Crystal	Symmetry	Functional	Near-Fermi-level density of states (DOS, window half-width ≈ 0.2 eV) [states/eV per atom]
D023 titanium trialuminide	-	GGA-PBE	0.345
monoclinic Pt₂PdNiSi₄	Pm	PW91	0.261